## La2YMg2 [I4/mmm]
r2SCAN results
incompressibility: 33 GPa

## BeSiB2P4 [I-4], temperature: 300
r2SCAN results
κL,c(300 K) from DFT (r2SCAN) + phonon BTE: 159.30 W/m-K

## TaSi2P4 [P63/mmc, hexagonal]
r2SCAN+D4 results
density: 4.45 g/cm3
decomposition energy ΔEd (compound minus competing phases): 58 meV per atom
density of states at the Fermi level: 0.30 per eV per atom

## Zr10Co9CuSn2Bi8 [P-4]
r2SCAN results
decomposition energy ΔEd (compound minus competing phases): -3 meV per atom

## Rh11VO18 (rhodium vanadium oxide) [Pc, monoclinic]
r2SCAN+U results
highest magnetic moment on any atom: 1.48 μB
volume magnetization μ0M: 0.00 T
magnetic energy difference ΔE = E_other − EFM (lowest-energy other order): -1 meV per magnetic atom

## Zr3Ta3C (zirconium tantalum carbide) [Fd-3m, cubic]
r2SCAN results
net spin moment: 0.00 μB/atom

## CaSn(OH)2S2 [P-3m1]
r2SCAN+rVV10 results
shear modulus μ: 20 GPa
modulus of elasticity in tension: 49 GPa

## HP3-SiS2
r2SCAN+rVV10 results
net spin moment: 0.00 μB/atom